[WC] calcium copper fluoride (CaCuF5) in C2/c, No. 15, Na substitutional on Ca, 1 out of 4 (remark: not the ground state; doubtful: the moment doesn't fit the electron count, so bands are partly filled on this k-mesh): total magnetic moment per cell = 3.263 μ_B, largest single-site spin moment (m_max) = 0.469 μ_B
[HSE06] Zr3Ta2AlC2 in P3m1: density of states within about 0.4 eV of the Fermi energy = 0.487 states/eV per atom
[Stillinger-Weber (force field)] Zn4S3Te in R3m: volume = 22.2 Å^3/atom
[HSE06] La3Ga3Ge in Imm2: density of states within about 0.2 eV of the Fermi energy = 0.523 states/eV per atom
[HSE06] half-Heusler VRuSb in F-43m, No. 216: computed energy band gap = 1.18 eV
[PBEsol] FeIrPt6 intermetallic in I4/mmm, No. 139, (100) face, 5.8 Å thick film: mean nearest-neighbour distance = 2.654 Å, slab thickness between the outermost nuclei = 3.804 Å, shortest interatomic contact = 2.607 Å
[LDA] zincblende GaAs in F-43m, No. 216, Sb substitutional on Ga, Sb doping level: 12.5%: total magnetic moment per cell = 0.000 μ_B, largest single-site spin moment (m_max) = 0.000 μ_B
[PET-MAD-S 1.6 (machine-learned potential)] yttrium boride (YB) in Cmcm, No. 63, neutral Y vacancy, 36-atom supercell, B-rich conditions: formation energy E_f = 1.62 eV
[r²SCAN] ordered PbS0.75Se0.25 in P2_1/m, No. 11, (100) face, 7.9 Å thick film: surface energy per unit area = 0.35 J/m2
[mBJ] ordered Sr0.5Ca0.5Y2O4 in Amm2, No. 38: conduction-band effective mass = 0.87 m₀
[PBEsol] Zr3Mn3Ge2Si in P-62m, (10-10) surface, 17.0 Å film: surface energy per unit area = 2.32 J/m2
[PBEsol] VSn2 intermetallic in P6_222, No. 180, (0001) face, 9.7 Å thick film (remark: doubtful): computed energy band gap = 0.00 eV